DFT results

Compound, Case, Functional, Remark, Result
In vacancy near the interface of Al₂O₃ on In-terminated InP(001), "depth 3.5 Å into InP from interface 1 (top cation-terminated InP(001)/Al₂O₃ interface), bonded to 4 P", HISS, one site in one model; includes a wider rearrangement of the stack; the same calculation in HSE06 missed its lab check, effective correlation energy U for defect charge q = -2 -0.45 eV
interstitial O atom near the interface of an Al₂O₃ layer on Ge(001), "1.5 Å into the Ge from interface 2, the lower (001) face of Ge against Al2O3, bonded to 2 Ge at charge 0, bonded to 1 Al + 2 Ge at charge -2", HSE06, one site in one model; not converged with the cell's size; this method missed its lab check, effective correlation energy U for defect charge q = -1 -0.68 eV
"near-interface Ge vacancy, SiO₂ on relaxed (001) Si₀.₂₅Ge₀.₇₅", "depth in Si₀.₂₅Ge₀.₇₅ = 4.7 Å relative to interface 2, first-shell neighbours 3×Ge, 1×Si", r²SCAN, one site in one model; includes a wider rearrangement of the stack; not converged with the cell's size; a broken-symmetry spin state; the same calculation in HSE06 missed its lab check, effective correlation energy U for defect charge q = -1 0.39 eV; effective correlation energy U for defect charge q = -2 0.26 eV; effective correlation energy U for defect charge q = -3 0.27 eV
interstitial O near the interface of HfO2/SiO2 on Si(001), "0.8 Å into the Si from interface 1, the upper (001) face of Si against SiO2, bonded to 2 Si at charge 0, bonded to 2 Si at charge -2", TASK, one site in one model; the defect moves or rebonds away from this site; not converged with the cell's size; its depth differs with its charge; the same calculation in HSE06 missed its lab check, effective correlation energy U for defect charge q = -1 -9.10 eV
P vacancy near the interface between HfO₂ and In-terminated InP(001), "2.0 Å into the InP from interface 2, the lower cation-terminated (001) face of InP against HfO2, at a site bonded to 4 In", HSE06, one site in one model; the defect moves or rebonds away from this site; includes a wider rearrangement of the stack; not converged with the cell's size; this method missed its lab check, effective correlation energy U for defect charge q = -2 -0.24 eV; effective correlation energy U for defect charge q = -3 0.66 eV
interstitial O in amorphous In-Ga-Zn oxide (In:Ga:Zn = 4:2:3), "at a site where it rests at charge 0 as a peroxide ion, with O bonded to In at 2.14 Å, In at 2.25 Å, In at 2.34 Å, and O bonded to In at 2.15 Å", HISS, "a learned potential made the glass; not checked against measurements, and a related check on crystals missed; a single hole may be bound too weakly; one site in one model; includes a lasting rearrangement of the glass", defect correlation energy U_eff -0.81 eV
single oxygen vacancy near the interface between (100)-oriented orthorhombic HfO₂ and the amorphous Al₂O₃ beneath it, "interface 2, depth 0.1 Å into a-Al₂O₃, CN(Al) = 2, CN(Hf) = 2", HSE06, one site in one model; this method missed its lab check, effective correlation energy U for defect charge q = 0 1.28 eV; effective correlation energy U for defect charge q = -1 0.11 eV
In vacancy near the interface of Al₂O₃ on cation-terminated In₀.₅Ga₀.₅As(001), "site bound to 2 As and 3 O in In₀.₅Ga₀.₅As, 0.3 Å from interface 2, where its lower cation-terminated (001) face meets Al₂O₃", HSE06, one site in one model; the defect moves or rebonds away from this site; includes a wider rearrangement of the stack; not converged with the cell's size; this method missed its lab check, effective correlation energy U for defect charge q = +1 1.48 eV; effective correlation energy U for defect charge q = 0 -0.95 eV
H interstitial near the amorphous Y₂O₃/amorphous SiO₂ interface, "host a-SiO₂, depth from interface 1: 3.9 Å, bonded neighbors: 1 O at q = +1, 1 Si at q = -1", HSE06, one site in one model; its depth differs with its charge; this method missed its lab check, effective correlation energy U for defect charge q = 0 -1.58 eV
interstitial O at the interfaces of SiO₂ on both polar surfaces of Al₀.₂₅Ga₀.₇₅N, "2.4 Å into the Al0.25Ga0.75N from interface 2, the N face, (000-1), of Al0.25Ga0.75N against SiO2, bonded to 2 Al + 2 Ga at charge +2, bonded to 2 Al + 1 Ga at charge -2", TASK, one site in one model; includes a wider rearrangement of the stack; the defect moves or rebonds away from this site; its depth differs with its charge; the same calculation in HSE06 missed its lab check, effective correlation energy U for defect charge q = +1 -0.16 eV; effective correlation energy U for defect charge q = 0 1.14 eV
near-interface oxygen vacancy in the Al₂O₃/As-terminated GaAs(001) stack, "2.2 Å from the upper As-terminated (001) face of GaAs, interface 1, into amorphous Al₂O₃, 4 Al bonded", HISS, one site in one model; a nearby site is lower; a lower state of another sort isn't counted; includes a wider rearrangement of the stack; not converged with the cell's size; a lower structure may be missing; the same calculation in HSE06 missed its lab check, effective correlation energy U for defect charge q = +1 0.06 eV
interstitial C near the interface between nitrided SiO₂ and the polar faces of 4H-SiC, "0.6 Å into the amorphous SiO2 from interface 2, the C face, (000-1), of 4H-SiC against nitrided SiO2, bonded to 1 N + 1 O + 1 Si at charge +2, bonded to 1 N + 1 O + 2 Si at charge -2", HSE06, one site in one model; includes a wider rearrangement of the stack; this method missed its lab check, effective correlation energy U for defect charge q = -1 0.61 eV
interstitial O₂ in amorphous In-Zn-O (In:Zn = 1:1), "at a site beside a void where it rests at charge 0 as a triplet O2 molecule, with O bonded to no metal, and O bonded to In at 2.41 Å, In at 2.62 Å", r²SCAN, "a learned potential made the glass; not checked against measurements, and a related check on crystals missed; one site in one model; in a larger cell the conduction band may take its electrons", defect correlation energy U_eff 0.71 eV
an O vacancy near the interface of Al2SiO5 on GaN(0001), "3.7 Å into the amorphous Al2SiO5 from interface 2, the N face, (000-1), of GaN against Al2SiO5, at a site bonded to 1 Al + 1 Si", HISS, one site in one model; includes a wider rearrangement of the stack; not converged with the cell's size; a lower structure may be missing; the same calculation in HSE06 missed its lab check, effective correlation energy U for defect charge q = +1 -0.65 eV
V_O defect in the interface region of Al₂O₃ on Al₀.₂₅Ga₀.₇₅N(0001), "3.1 Å into amorphous Al₂O₃ from interface 1 (Ga face, (0001), of Al₀.₂₅Ga₀.₇₅N), site bonded to 3 Al", HSE06, one site in one model; not converged with the cell's size; a lower structure may be missing; this method missed its lab check, effective correlation energy U for defect charge q = +1 -0.75 eV
near-interface O vacancy in GeO₂/Ge(110), "4.4 Å from interface 1 in a-GeO₂, coordinated by 2 Ge", r²SCAN, one site in one model; the same calculation in HSE06 missed its lab check, effective correlation energy U for defect charge q = +1 -1.18 eV
interstitial H near the interface of SiO2 on Si(001) under 1.5% biaxial compression, "1.4 Å into the amorphous SiO2 from interface 1, bonded to 1 Si at charge +1, bonded to 1 O at charge -1", TASK, "one site in one model; its rebonding leaves an atom further out short of a bond; the H stays a proton, with its electrons on the stack's own atoms; the same calculation in HSE06 missed its lab check", effective correlation energy U for defect charge q = 0 -0.55 eV
Zn_Hf near the a-HfO₂/a-InGa₃Zn₂O₈ interface, "1.7 Å from interface 1 in a-HfO₂, coordinated by 6 O", TASK, one site in one model; involves a charge at which the stack's own anions bond to each other; not converged with the cell's size; the same calculation in HSE06 missed its lab check, effective correlation energy U for defect charge q = -1 -0.75 eV
silicon vacancy (V_Si) near the interface of SiO₂ with (110)-oriented Si₀.₇₅Ge₀.₂₅ coherently strained to silicon, "depth in Si₀.₇₅Ge₀.₂₅ = 0.8 Å relative to interface 1, first-shell neighbours 1×O, 3×Si", HISS, one site in one model; includes a wider rearrangement of the stack; not converged with the cell's size; a charge may be bound only by the small cell; the same calculation in HSE06 missed its lab check, effective correlation energy U for defect charge q = +1 0.46 eV
interstitial In near the interface of amorphous SiO₂ on amorphous InGaZnO₄ (model 2), "3.7 Å deep in the amorphous SiO₂ measured from interface #2, number of O bonds 4 for charge +3 e and 1 for charge +1 e", TASK, one site in one model; includes a wider rearrangement of the stack; not converged with the cell's size; an unsure charge correction; the same calculation in HSE06 missed its lab check, effective correlation energy U for defect charge q = +2 -1.49 eV
interstitial O near the interface of amorphous Al2O3 on bixbyite In2O3(001), "0.4 Å into the amorphous Al2O3 from interface 2, bonded to 2 Al + 1 In at charge +2, bonded to 4 Al at charge -2", TASK, one site in one model; the defect moves or rebonds away from this site; its depth differs with its charge; the same calculation in HSE06 missed its lab check, effective correlation energy U for defect charge q = 0 1.55 eV; effective correlation energy U for defect charge q = -1 -0.05 eV
N_O near the a-Al₂O₃/a-InGa₃Zn₂O₈ interface, "layer: amorphous InGa₃Zn₂O₈, distance from interface 1: 6.3 Å, bonded atoms: 1 Ga + 2 In + 1 Zn", HSE06, one site in one model; includes a wider rearrangement of the stack; not converged with the cell's size; its depth differs with its charge; this method missed its lab check, effective correlation energy U for defect charge q = +1 0.20 eV
"Ge vacancy near the interface in a HfO₂/SiO₂/Si₀.₇₅Ge₀.₂₅(001) stack, Si₀.₇₅Ge₀.₂₅ strained to Si", "1.7 Å toward the Si₀.₇₅Ge₀.₂₅ interior from interface 4, at the lower (001) face of Si₀.₇₅Ge₀.₂₅ against SiO₂, 4 Si neighbour shell", HSE06, one site in one model; the defect moves or rebonds away from this site; includes a wider rearrangement of the stack; its rebonding leaves an atom further out short of a bond; not converged with the cell's size; this method missed its lab check, effective correlation energy U for defect charge q = +1 -0.81 eV
Ag interstitial near the amorphous Al₂O₃/amorphous InGaZn₄O₇ interface, "d = 0.1 Å into a-InGaZn₄O₇ (interface 1), coordination 4 O for charge +3 and 4 O + 1 Zn for charge +1", TASK, one site in one model; includes a wider rearrangement of the stack; the defect moves or rebonds away from this site; not converged with the cell's size; its depth differs with its charge, effective correlation energy U for defect charge q = +2 0.08 eV
Mo_Al near the a-Al₂O₃/monolayer MoS₂ interface, "2.9 Å from interface 1 in a-Al₂O₃, coordinated by 4 O", TASK, one site in one model; not converged with the cell's size; the same calculation in HSE06 missed its lab check, effective correlation energy U for defect charge q = +2 1.30 eV
S on Si's site near the interface of pseudomorphic Si0.75Ge0.25 on Si(001), "2.1 Å from interface 1 on the Si₀.₇₅Ge₀.₂₅ side, site with 4 Si neighbors", HSE06, one site in one model; this method missed its lab check, effective correlation energy U for defect charge q = +1 0.44 eV
interstitial oxygen near the interface of amorphous Al₂O₃ on (2̄01) β-Ga₂O₃, "0.7 Å into the β-Ga2O3 from interface 1, bonded to 3 Ga at charge +1, bonded to 3 Ga at charge -2", r²SCAN, one site in one model; the defect moves or rebonds away from this site; not converged with the cell's size; its depth differs with its charge; the same calculation in HSE06 missed its lab check, effective correlation energy U for defect charge q = -1 -0.69 eV
O interstitial near the amorphous HfO₂/amorphous InGaZn₄O₇ interface, "host a-InGaZn₄O₇, depth from interface 2: 4.0 Å, bonded neighbors: 1 O at q = +2, 4 Zn at q = -2", HSE06, one site in one model; this method missed its lab check, effective correlation energy U for defect charge q = -1 -0.67 eV
nitrogen substituting for oxygen in amorphous gallium zinc oxide with Ga:Zn = 5:1, "O site, d(Ga–O) = 1.84, 1.88, 1.90 Å in the defect-free cell", HISS, "a learned potential made the glass; not checked against measurements, and a related check on crystals missed; a single hole may be bound too weakly; one site in one model", defect correlation energy U_eff 0.96 eV
interstitial O near the interface of amorphous HfO2 on amorphous In3GaZn2O8, "4.3 Å into the amorphous In3GaZn2O8 from interface 2, bonded to 1 In + 2 O at charge +2, bonded to 3 In + 1 Zn at charge -2", TASK, one site in one model; not converged with the cell's size; its depth differs with its charge; the same calculation in HSE06 missed its lab check, effective correlation energy U for defect charge q = +1 -0.58 eV
H interstitial near the m-ZrO₂(001)/a-SiO₂ interface, "0.1 Å inside a-SiO₂ from interface 1, coordinated by 1 O (q = +1) or by 1 Si and 1 Zr (q = -1)", HISS, "one site in one model; the H stays a proton, with its electrons on the stack's own atoms; a charge may be bound only by the small cell; the same calculation in HSE06 missed its lab check", effective correlation energy U for defect charge q = 0 -1.60 eV
Mo on Si's site near the interface of amorphous SiO2 on monolayer MoS2, "3.1 Å into the amorphous SiO2 from interface 2, at a site bonded to 4 O", HSE06+D3(BJ), one site in one model; includes a wider rearrangement of the stack; the defect moves or rebonds away from this site; not converged with the cell's size; this method missed its lab check, effective correlation energy U for defect charge q = 0 2.49 eV